DFT results

According to PBEsol, Sc₂GaN₃ [I4/mmm] (under uniaxial strain of -2.4% in the [001] direction) has a lowest optical phonon frequency at Γ (imaginary shown as negative) of -57.92 1/cm.

At the PBE level, CdPbS₂ [P3m1] shows a lowest optical phonon frequency at Γ (imaginary shown as negative) of 23.58 1/cm.

According to PBEsol, YPO₄ [I4₁/amd] (using the ScPO₄ cell parameters) has a lowest optical phonon frequency at Γ (imaginary shown as negative) of -108.3 1/cm, an average electronic part of the relative permittivity of 3.428, a n_avg (long-wavelength limit, mean over directions) of 1.851 and an optical anisotropy Δn (n_e − n_o) of 0.081. Experiment gives unstrained YPO4 (I41/amd) a refractive index of 1.72. Experiment gives unstrained YPO4 (xenotime, I41/amd) a size of the birefringence of 0.096.

According to SevenNet-0 (machine-learned potential), GaAlNP [P6̄m2] has a lowest optical phonon frequency at Γ (imaginary shown as negative) of -324.3 1/cm.

According to non-SCC DFTB+LJ (tight binding), a 2D form of BN (uniaxial strain of -1.2% parallel to the shortest primitive vector) has a lowest optical phonon frequency at Γ (imaginary shown as negative) of 705.4 1/cm.

At the LDA level, PbSnSSe [Pmm2] shows a lowest optical phonon frequency at Γ (imaginary shown as negative) of 32.31 1/cm.

At the PBEsol level, TiO₂ [P3₁21] (using the SnO₂ cell parameters) shows a lowest optical phonon frequency at Γ (imaginary shown as negative) of 96.61 1/cm, an average electronic part of the relative permittivity of 3.976, a n_avg (long-wavelength limit, mean over directions) of 1.994 and an optical anisotropy Δn (n_e − n_o) of 0.139. Measurements on unstrained TiO2 (phase not stated) find a refractive index of 2.56. Measurements on unstrained TiO2 (rutile, P42/mnm) find an electronic permittivity of 7.33 (low temperature) and a size of the birefringence of 0.287 (visible).

According to PET-MAD-S 1.6 (machine-learned potential), Sn₄GeS₃Te₂ [Cm] (remark: doubtful: it relaxed to a cell whose proportions differ from the given one's by over 8%) has a lowest optical phonon frequency at Γ (imaginary shown as negative) of 30.76 1/cm.

According to GFN1-xTB (tight binding), WS₂ [P6₃/mmc] (under uniaxial strain of +3% in the [11̄00] direction) has a lowest optical phonon frequency at Γ (imaginary shown as negative) of 21.70 1/cm.

At the SevenNet-0 (machine-learned potential) level, LiAuF₆ [R3̄] shows a lowest optical phonon frequency at Γ (imaginary shown as negative) of 89.31 1/cm.

At the PBEsol level, ordered AlP₀.₅As₀.₅ [P3m1] ((0001) plane strained biaxially by +1.5%) shows a lowest optical phonon frequency at Γ (imaginary shown as negative) of 49.46 1/cm, an average electronic part of the relative permittivity of 8.994, a n_avg (long-wavelength limit, mean over directions) of 2.999 and an optical anisotropy Δn (n_e − n_o) of -0.032.

At the EAM (force field) level, Pd2Au [Immm] (+4.5% shear strain between [100] and [010]) shows a lowest optical phonon frequency at Γ (imaginary shown as negative) of 85.40 1/cm.